First-principles data

Compound; Space group; Theory; Real part of the dielectric constant at a wavelength of 633 nm; Optical dielectric constant (imaginary part, 633 nm)
ZrMnNiAl5; I4mm; r²SCAN; 1.9; 23
RhZn2In; I4/mmm; r²SCAN; 5.5; 17
intermetallic TiCuAuIn; F-43m, no. 216; r²SCAN; 4.5; 13
intermetallic FeCoIr2; P4/mmm, no. 123; r²SCAN; -16; 50
Ca3Cu4Zn2; C2/m; r²SCAN; -13; 12
Ni5Ga2Sn; I4/mmm; r²SCAN; -7.7; 15
Ca6Ag2Ga; Fmmm; r²SCAN; -11; 5.9
intermetallic TiTa2Mo6; P-31m, no. 162; r²SCAN; -3.7; 26
Tl3O4 (thallium oxide); Fd-3m, no. 227; r²SCAN; 2.4; 1.0
Ta3CrAl2C2 (tantalum chromium aluminum carbide); P3m1, no. 156; r²SCAN; 3.9; 20
Ca2RhPd3Ga4; P-4m2; r²SCAN; -12; 14
TiNi3; P63/mmc; r²SCAN; 13; 45
LaScP (lanthanum scandium phosphide); P4/nmm, no. 129; r²SCAN; 3.6; 11
intermetallic BaLaAu4; I-4m2, no. 119; r²SCAN; -1.7; 14
La5Sn2OSe; P4/mmm, no. 123; r2SCAN+rVV10; 1.7; 12
Sr2LaAl2Sb4 (strontium lanthanum aluminum antimonide); C2/m, no. 12; r2SCAN+rVV10; 11; 11
Cs4AuSe (cesium gold selenide); I4_1/amd, no. 141; r²SCAN; 2.7; 0.23
Y2Cu3AuGe4 (yttrium copper gold germanide); P-4m2, no. 115; r²SCAN; -0.95; 20
Ti10Ga3Sb3 (titanium gallium antimonide); P-62m, no. 189; r²SCAN; -1.5; 22
intermetallic CePt; Cmcm, no. 63; r²SCAN; 7.1; 13
Pt3B; P6322; r²SCAN; -5.3; 18
La2Pd6BAs; R-3m, no. 166; r²SCAN; 1.2; 19
TaNiSe5 (tantalum nickel selenide); Cmcm, no. 63; r2SCAN+rVV10; 2.0; 16
intermetallic Rh3Ga2Al; P4/mmm, no. 123; r²SCAN; 3.2; 13